First-principles data

Compound & Space group & System & Functional & Remark & Result \\
\hline
ordered CuIn$_{0.75}$Al$_{0.25}$O$_2$ & P$\bar{3}$m1 & V$_\text{In}^{0}$ (site 2 of 2), 48-atom cell & r²SCAN & - & mean radial displacement of the defect's first coordination shell (positive outward) 0.235 Å; greatest distance moved by any host atom 0.237 Å \\
ordered In$_{0.6}$Ga$_{0.4}$P$_{0.2}$Sb$_{0.8}$ & Imm2 & - & HSE06 & doubtful & computed energy gap 0.24 eV \\